First-principles data

With r2SCAN+rVV10 with HSE06 band edges, we obtain for Mg on Dy's site in DyAl3Cl12 (P3112) a unpaired electrons outside 4f shells (charge +1) of 0.00, a unpaired electrons outside 4f shells (charge 0) of 1 and a unpaired electrons outside 4f shells (charge -1) of 0.00.
Calculations on Li on Ca's site in CaLaAgTe3 (P21/m) (in the growth that favours it most) with r2SCAN+rVV10 with HSE06 band edges (remark: further charges may be stable) yield a formation energy with Fermi level in mid gap of 0.27 eV.
Calculations on the (0001) surface plane of NiAs-type PtSn (P63/mmc) (top layer a half layer of Sn, then Pt) with r2SCAN yield a tensile surface stress averaged over directions of 1.2 N/m.
With r2SCAN+rVV10 with HSE06 band edges, we obtain for Se vacancy in Ga2SbSe4 (P4/nnc) (in the growth that favours it most) a formation energy with Fermi level at valence band top (charge -4) of 9.30 eV.
With r2SCAN, we obtain for the (100) surface plane of GdTl (P4/mmm) (top layer a half layer of Gd, then Tl) a work function of 3.17 eV.
Calculations on a N-site vacancy in β-NaFeO2-type magnesium silicon nitride (4a position with (x, y, z) = (0.11, 0.16, 0.42)) with r2SCAN with HSE06 band edges yield a zero phonon line (hole capture at charge 0) of 3.67 eV, a relaxation energy (hole capture at charge 0) of 0.89 eV, a mean phonon energy (hole capture at charge 0) of 71 meV, a lower bound on the Huang Rhys factor (hole capture at charge 0) of 12.6, a classical barrier to nonradiative capture (hole capture at charge 0) of 2.16 eV and an emission peak if radiative (hole capture at charge 0) of 2.78 eV.
With r2SCAN, we obtain for a neutral O-site vacancy in ordered Cd0.25Zn0.75O (P3m1) (Wyckoff 1b, x = 1/3, y = 2/3, z = 0.91, under oxygen-rich conditions) a defect formation energy of 1.79 eV.
Calculations on the vacancy-Ti pair (V_{Hf}–Ti_{Hf}) in ferroelectric orthorhombic hafnia with HSE06 (remark: Ti_Hf–v_Hf(-6) may not be converged; Ti_Hf–v_Hf can rearrange into a lower defect; v_Hf(-4) may not be converged; v_Hf can rearrange into a lower defect) yield a binding energy (positive if they attract) (Fermi level at the conduction band's bottom) of -0.97 eV.
With HSE06, we obtain for the (10-2) surface of Fe2B2O5 (P-1) (ending in O over O and Fe2B2O, from the bulk band edges) an electron affinity of 1.62 eV.
Calculations on an electron trapped by its own lattice distortion in PtSiSb (Pbca) with r2SCAN (remark: no self-trapped carrier was found) yield a trapping energy of 0.00 eV.
With r2SCAN+rVV10, we obtain for the (331) surface plane of antifluorite rubidium monoxide (top layer Rb, then O) an empty surface states below conduction bottom of 0.82 eV and a tensile surface stress averaged over directions of 0.7 N/m.
Calculations on a Sc-for-Hf substitution in Ca2Al2Hf2O9 (Pbcn) with r2SCAN with HSE06 band edges yield an emission width at 300 K (electron capture at charge 0) of 0.73 eV.
With r2SCAN with HSE06 band edges, we obtain for a Sc-for-Mg substitution in pyrope garnet Mg3Al2Si3O12 a unpaired electrons (charge +1) of 0.00 and a unpaired electrons (charge 0) of 1.
Calculations on a chemically disordered alloy of CdxV1−xS (x = 0.875) (P63mc) with r2SCAN+rVV10 yield a mean sizes of spin moments in atomic spheres (V) of 2.28 μB.
With r2SCAN, we obtain for the (110) surface of Cu7Si (Fm-3m) (ending in half a plane of Cu over Cu3Si) a work function of 4.55 eV.
With HSE06, we obtain for O on C's site next to O on C's site in 4H-SiC (P63mc) (remark: O_C–O_C(+4) may not be converged) a binding energy (positive if they attract) (Fermi level at the valence band's top) of -1.59 eV.
With r2SCAN, we obtain for a neutral Mg vacancy in BaMgRhIn3 (Pmma) (Mg-rich) a defect formation energy of 1.84 eV.
With r2SCAN+rVV10 with HSE06 band edges, we obtain for a Te-on-Cd antisite in ordered CdTe0.75Se0.25 (P-43m) an emission width at 300 K (electron capture at charge +1) of 0.39 eV.
With r2SCAN with HSE06 band edges, we obtain for Mo on V's site in columbite-type MgV2O6 (Pbcn) (remark: further charges may be stable) an emission width at 300 K (hole capture at charge 0) of 0.65 eV.
Calculations on a Mo-for-Hf substitution in 1T-hafnium disulfide (P-3m1) (in the growth environment that most promotes this defect) with r2SCAN+rVV10 with HSE06 band edges (remark: further charges may be stable) yield a formation energy with Fermi level at valence band top (charge +2) of 0.94 eV, a formation energy with Fermi level at valence band top (charge +1) of 1.21 eV, a formation energy with Fermi level at valence band top (charge 0) of 1.67 eV, a formation energy with Fermi level at valence band top (charge -1) of 2.96 eV and a formation energy with Fermi level at valence band top (charge -2) of 5.15 eV.
Calculations on a chemically disordered alloy of RuSi1−xAlx (x = 0.267) (Pm-3m) with r2SCAN yield an energy of formation of -0.73 eV/atom.
Calculations on the (10-11) surface plane of ScAlCO (R-3m) (top layer a half layer of Sc, then O) with r2SCAN yield a surface energy of 2.11 J/m2.
With r2SCAN with HSE06 band edges, we obtain for an Al-for-Mg substitution in magnesium oxide (remark: further charges may be stable) a transition level above valence band (+1/0) of 6.49 eV and a transition level below conduction band (+1/0) of 0.05 eV.
With r2SCAN, we obtain for the (010) surface plane of Gd3Co2Ge4 (C2/m) (top layer Gd3Co2Ge4, then Gd3Co2Ge4) a moment within spheres of topmost atoms (Co) of 1.73 μB and a moment within spheres of topmost atoms (Gd) of 7.10 μB.